Computed values

Within r²SCAN+rVV10, the CuSbS₂(001) (Pnma)/K₂HgO₂(001) (I4/mmm) interface is found to have a W_sep of 0.401 J/m2, a shortest interfacial contact distance of 1.98 Å and a potential step due to the interface dipole of 2.09 eV.
CdSe(101̄0) (P6₃mc)/Ba₂ZnN₂(001) (I4/mmm), lattice match 2 was studied in r²SCAN+rVV10 with HSE06 band edges, where its valence-band edge of CdSe above that of Ba₂ZnN₂ equals -1.44 eV and its conduction-band edge of CdSe above that of Ba₂ZnN₂ equals -1.16 eV.
Within r²SCAN+rVV10, the SiC(110) (F4̄3m)/GaN(110) (F4̄3m) interface is found to have a W_sep of 5.52 J/m2, a shortest interfacial contact distance of 1.79 Å and a potential step due to the interface dipole of 0.935 eV.
Within r²SCAN+rVV10 with HSE06 band edges, P-4m2 InGaSb2(100) [zincblende (110)] on R-3m RbDyS2(0001), fit 2 (remark: 4f levels left out) is found to have a valence-band edge of InGaSb₂ above that of RbDyS₂ of -0.206 eV and a conduction-band edge of InGaSb₂ above that of RbDyS₂ of -3.23 eV.
La₄Ti₃O₁₂(0001) (R3̄)/LaFeO₃(110) (Pnma) was studied in r²SCAN+rVV10 with HSE06 band edges, where its valence-band edge of La₄Ti₃O₁₂ above that of LaFeO₃ equals -0.872 eV and its conduction-band edge of La₄Ti₃O₁₂ above that of LaFeO₃ equals -0.0345 eV.
Within r²SCAN+rVV10, the Gd₃NbO₇(010) (Cmcm)/Si(100) (Fd3̄m) interface is found to have a W_sep of 1.21 J/m2, a shortest interfacial contact distance of 1.67 Å and a potential step due to the interface dipole of -1.27 eV.
the TiO₂(100) (P4₂/mnm)/GeTe(100) (Fm3̄m) interface was studied in r²SCAN+rVV10, where its W_sep equals 0.293 J/m2, its shortest interfacial contact distance equals 2.00 Å and its potential step due to the interface dipole equals 0.741 eV.
Within r²SCAN+rVV10 with HSE06 band edges, AgCoO₂(0001) (P6₃/mmc)/Ta₃N₅(001) (Cmcm), lattice match 2 is found to have a valence-band edge of AgCoO₂ above that of Ta₃N₅ of -0.154 eV and a conduction-band edge of AgCoO₂ above that of Ta₃N₅ of 0.406 eV.
Within r²SCAN with hybrid band edges, an a-Y₀.₆Hf₀.₄O₁.₇/GaN gate stack (remark: a learned potential made the glass; this method failed a lab check: barrier for electrons) is found to have an electron tunneling barrier of 1.70 eV.
Within r²SCAN+rVV10, the PdGe(101) (Pnma)/BP(110) (F4̄3m) interface is found to have a shortest interfacial contact distance of 2.08 Å and a potential step due to the interface dipole of -0.701 eV.
Within r²SCAN with hybrid band edges, an a-La₀.₈Si₀.₂O₁.₃₇N₀.₁₅/GaN gate stack (remark: a learned potential made the glass) is found to have a hole tunneling barrier of -0.438 eV.
Ba₃P₄(110) (Fdd2) covered by TiN(100) (Fm3̄m) was studied in r²SCAN+rVV10 with HSE06 band edges (remark: this method failed a lab check: a barrier's change between two metals on one substrate), where its n-type Schottky barrier equals 0.135 eV and its p-type Schottky barrier equals 0.936 eV.
the ScSe(100) (Fm3̄m)/InSb(110) (F4̄3m) interface was studied in r²SCAN+rVV10, where its shortest interfacial contact distance equals 2.85 Å and its potential step due to the interface dipole equals -1.56 eV.
WAl [P4/nmm] was studied in r²SCAN, where its E_f equals 0.12 eV per atom.
Within r²SCAN+rVV10 with HSE06 band edges, RbLaS₂(0001) (R3̄m) covered by CuAl(001) (C2/m), lattice match 2 (remark: this method failed a lab check: a barrier's change between two metals on one substrate) is found to have an n-type Schottky barrier of 3.06 eV and a p-type Schottky barrier of 0.366 eV.
Within a dielectric-dependent hybrid + SOC, the junction between AgNbO₃ and BiAl₀.₂₅Sc₀.₇₅O₃, pseudomorphic on AgNbO₃(001) (remark: this method failed a lab check: barrier for electrons) is found to have a conduction-band edge of BiAl₀.₂₅Sc₀.₇₅O₃ above that of AgNbO₃ of 1.15 eV.
Within r²SCAN, the α-FeSi₂–Si(111) interface is found to have an interface energy of 1.39 J/m2.
Within r²SCAN+rVV10, R-3m RbNdO2(10-14) on P42/mnm TiO2(110) is found to have a W_sep of 1.21 J/m2, a shortest interfacial contact distance of 1.75 Å and a potential step due to the interface dipole of -2.92 eV.
Within r²SCAN+rVV10 with HSE06 band edges, AlPO₄(0001) (P3₁21) covered by Pt(111) (Fm3̄m) (remark: this method failed a lab check: a barrier's change between two metals on one substrate) is found to have an n-type Schottky barrier of 3.73 eV and a p-type Schottky barrier of 4.11 eV.
Al0.375Ga0.625N/AlN on GaN(0001) was studied in HSE06 + SOC, where its conduction-band edge of AlN above that of Al₀.₃₇₅Ga₀.₆₂₅N equals 0.941 eV, its calculated E_g(Al₀.₃₇₅Ga₀.₆₂₅N) equals 3.88 eV and its calculated E_g(AlN) equals 5.08 eV.
BiSe₂(100) (C2/m) covered by Ag(100) (Fm3̄m) was studied in r²SCAN+rVV10 with HSE06 band edges (remark: this method failed a lab check: a barrier's change between two metals on one substrate), where its p-type Schottky barrier equals 0.718 eV.
the AuZn(100) (Pm3̄m)/BaS(100) (Fm3̄m) interface was studied in r²SCAN+rVV10 (remark: this method failed a lab check: work of separation), where its W_sep equals 0.926 J/m2.
Fd-3m LaRu2(110) on R-3 MgTiO3(01-12) was studied in r²SCAN+rVV10 (remark: this method failed a lab check: work of separation), where its W_sep equals 1.87 J/m2.
Within HSE06 with r²SCAN's spin-orbit shift, 1L-MoSi₂N₄/1L-In2Se3-tet is found to have a calculated E_g(In₂Se₃-tet) of 1.50 eV and a calculated E_g(MoSi₂N₄) of 2.40 eV.
SrAs₂O₆ [P3̄1m] was studied in r²SCAN, where its B_0 equals 126 GPa.
ZnSnF₆(011̄2) (R3̄)/Ba₃SiO₅(110) (I4/mcm) was studied in r²SCAN+rVV10 with HSE06 band edges, where its valence-band edge of ZnSnF₆ above that of Ba₃SiO₅ equals -3.90 eV and its conduction-band edge of ZnSnF₆ above that of Ba₃SiO₅ equals -2.51 eV.
Within r²SCAN+rVV10 with HSE06 band edges, SnO₂(101) (P4₂/mnm)/ScAlN₂(100) (Pmc2₁) [wurtzite (11-20)], lattice match 3 is found to have a valence-band edge of SnO₂ above that of ScAlN₂ of -0.822 eV and a conduction-band edge of SnO₂ above that of ScAlN₂ of -2.18 eV.
Within r²SCAN+rVV10, TiAl(101) in contact with Hf-ended SrHfO₃(101) is found to have an interfacial separation of 1.44 Å.
the TaSi₂(101̄1) (P6₄22)/Sr₂NI(112̄0) (R3̄m) interface, lattice match 3 was studied in r²SCAN+rVV10, where its shortest interfacial contact distance equals 1.70 Å and its potential step due to the interface dipole equals 2.98 eV.
the SiC(110) (F4̄3m)/K₂Se(110) (Fm3̄m) interface, lattice match 4 was studied in r²SCAN+rVV10, where its W_sep equals 0.696 J/m2, its shortest interfacial contact distance equals 2.34 Å and its potential step due to the interface dipole equals 2.06 eV.
Ga4AlAs5 [R3m] was studied in r²SCAN+rVV10, where its mass per unit volume equals 5.01 g/cc, its E_compound − E_competing phases equals 1 meV atom⁻¹ and its cohesive energy E_c equals 3.59 eV per atom.
the HfRu(110) (Pm3̄m)/ZrRu(110) (Pm3̄m) interface, lattice match 2 was studied in r²SCAN+rVV10, where its W_sep equals 4.38 J/m2, its shortest interfacial contact distance equals 2.79 Å and its contact potential difference Φ(HfRu) − Φ(ZrRu) equals 0.157 eV.